DFT results

TaSi2 (tantalum disilicide), slab cut parallel to the (0001) plane, ≈9 Å thick, Ta → W substitution at the outermost Ta sites
functional: PW91
average DOS within approximately ±0.2 eV of the Fermi level: 0.590 states/eV per atom

(11-20) intermetallic AlCu surface (space group P-6m2), 4.1 Å thick film
functional: LDA
average DOS within approximately ±0.2 eV of the Fermi level: 0.436 states/eV per atom

iron cobalt nitride FeCoN (space group Pmn21), (100) face, 4.2 Å thick film
functional: PBE
average DOS within approximately ±0.2 eV of the Fermi level: 1.142 states/eV per atom
spin polarisation in the vicinity of the Fermi level: -47.55 %
maximum spin magnetic moment on a single atom: 2.312 μB

CoNi2Si6 (space group Immm)
functional: r2SCAN
average DOS within approximately ±0.2 eV of the Fermi level: 0.132 states/eV per atom

zirconium titanium nitride ZrTiN (space group Pmn21), (100) face, 4.8 Å thick film
functional: PBE
average DOS within approximately ±0.2 eV of the Fermi level: 1.021 states/eV per atom

TiSi (titanium monosilicide) (space group Cmmm), (010) face, 12.5 Å thick film
functional: PBE
average DOS within approximately ±0.2 eV of the Fermi level: 0.686 states/eV per atom

(10-10) intermetallic NbMn surface (space group R-3m), 3.5 Å thick film
functional: PBE
remark: doubtful
average DOS within approximately ±0.2 eV of the Fermi level: 1.319 states/eV per atom

Mn2Sb (dimanganese antimonide) (space group P4/nmm), (100) face, 5.8 Å thick film
functional: LDA
remark: not the ground state
average DOS within approximately ±0.2 eV of the Fermi level: 1.131 states/eV per atom
spin polarisation in the vicinity of the Fermi level: -21.02 %
maximum spin magnetic moment on a single atom: 3.935 μB

TaNbN (space group P4/nmm)
functional: PBE
average DOS within approximately ±0.2 eV of the Fermi level: 0.534 states/eV per atom

intermetallic TaWMo, slab cut parallel to the (100) plane, ~8 Å thick, indexed on the ordered crystal's axes, outermost Mo replaced by Ti
functional: LDA
average DOS within approximately ±0.2 eV of the Fermi level: 1.040 states/eV per atom

barium magnesium germanide BaMgGe (space group P4/nmm), (100) face, 6.9 Å thick film
functional: PBE
average DOS within approximately ±0.2 eV of the Fermi level: 0.480 states/eV per atom

intermetallic AgCuAl (space group Imm2)
functional: PBE
average DOS within approximately ±0.2 eV of the Fermi level: 0.220 states/eV per atom
Fermi velocity averaged over the Fermi surface: 11.17 10⁵ m/s

(100) intermetallic TiAl4 surface (space group C2/m), 10.8 Å thick film
functional: LDA
average DOS within approximately ±0.2 eV of the Fermi level: 0.567 states/eV per atom

(11-20) δ-AuSn surface (space group P63/mmc), 6.5 Å thick film
functional: LDA
average DOS within approximately ±0.2 eV of the Fermi level: 0.692 states/eV per atom

(100) ZrTiSiGe surface (space group P21/m), 9.7 Å thick film
functional: PW91
average DOS within approximately ±0.2 eV of the Fermi level: 0.844 states/eV per atom

C54 TiGe2 (space group Fddd), (010) surface, 10.7 Å film
functional: vdW-DF2
average DOS within approximately ±0.2 eV of the Fermi level: 0.539 states/eV per atom